PBEsol gives half-Heusler HfNiSi (under biaxial strain of +3% in the (001) plane) a conduction-band effective mass of 0.80 m₀.
PBE gives monoclinic hafnium orthosilicate (HfSiO₄) (P2) (uniaxially strained by -1.5% along [010]) a conduction-band effective mass of 0.58 m₀.
LDA predicts that trigonal Cd₃HgZn₂S₆ (P3m1) has a conduction-band effective mass of 0.08 m₀.
PBEsol gives orthorhombic bismuth triselenide (Bi₂Se₃) (Pnma) (at 3 GPa) a conduction-band effective mass of 0.30 m₀. Experiment gives Bi2Se3 (R-3m) at ambient pressure an electron mass of 0.155 m_e.